Rh2PdSn in I4/mmm, (100) surface, 4.1 Å film
functional: r²SCAN
surface energy per unit area: 1.74 J/m^2

K3ScH4F2 in P-1
functional: GGA-PBEsol
average volume per atom: 17.6 Å^3/atom